First-principles data

Within r2SCAN+rVV10 with HSE06 band edges, antifluorite K2Te(111)/trigonal ZrS2(0001) is found to have a valence band offset of the film with respect to the substrate of 1.21 eV and a conduction band offset of the film with respect to the substrate of 2.32 eV. Within r2SCAN, La3AlGe(100) surface (Pmc2_1) is found to have an E_surf of 0.97 J m-2. Within r2SCAN+rVV10 with HSE06 band edges, Fm-3m ThSe(100) on Pbcn MgTe2O5(010) (remark: this method failed a lab check: a barrier's change between two metals on one substrate) is found to have an n-type SBH of 1.09 eV and a p-type SBH of 2.18 eV. cubic NiAl(110) on a tetragonal TaAs(001) substrate, coincidence cell 2 was studied in r2SCAN+rVV10, where its shortest film–substrate distance equals 2.56 Å and its work function of the film minus that of the substrate equals 0.495 eV. α-NaFeO2-type KBiS2(10-14) on a cubic ZnTe(110) substrate was studied in r2SCAN+rVV10, where its work per unit area to separate the interface into two free surfaces equals 0.371 J m-2, its shortest film–substrate distance equals 2.34 Å and its interface dipole Δ equals -1.18 eV. Cu3Au(111) on K-ended KMgF3(001) (cubic perovskite structure) was studied in r2SCAN+rVV10 (remark: this method failed a lab check: a work of adhesion's change between two substrates), where its reversible work per unit area to separate the interface into two free surfaces equals 0.320 J m-2, its work of adhesion (capped at twice the metal surface energy) equals 0.319 J m-2 and its Young contact angle θY equals 144 degrees. P63/mmc AgCoO2(10-10) on I41/amd Mg2NF(001) was studied in r2SCAN+rVV10 with HSE06 band edges, where its valence band offset of the film with respect to the substrate equals -0.985 eV and its conduction band offset of the film with respect to the substrate equals -1.86 eV. Within DD-r2SCANH with spin-orbit coupling, RbLaS2 (R-3m) is found to have a lowest direct band-to-band transition energy minus band gap in DD-r2SCANH of 0.26 eV.